r2SCAN+rVV10 predicts that a full inhibitor layer of HCOOH (bound by HCOOH → CHO2* + ½ H2) on clean tungsten (110) surface (1.48 nm² cell, 7.4 molecules per nm²) (remark: the full layer is bonded otherwise than a lone molecule) has an average oxygen–tungsten distance for the bonds that attach the adsorbate to the surface of 2.08 angstrom, an average Bader partial charge of the largest surface-bound fragment of a molecule of -0.69 e and a change in surface dipole moment per simulation cell from the uninhibited surface (positive when its positive end faces outward) of 1.06 e Å.